## Ca2TeO5 (space group C2/c)
r2SCAN results
elastic constant C46: 1.8 GPa

## ordered Rb1.5K1.5Bi (space group P3m1)
HSE06 results
calculated smallest valence-to-conduction band separation at the same k-point: 0.40 eV
calculated band gap including spin-orbit coupling: 0.00 eV

## NdRbSe4 (space group P4/nbm)
r2SCAN+rVV10 results
heat of formation: -1.38 eV per atom

## KNOF2 (space group Pnma)
r2SCAN results
B/G: 2.16
longitudinal sound velocity: 3.69 km/s
shear sound velocity: 1.97 km/s
average sound velocity: 2.20 km/s
Debye temperature θD: 262 K
minimum lattice contribution to the thermal conductivity: 0.68 W/(m·K)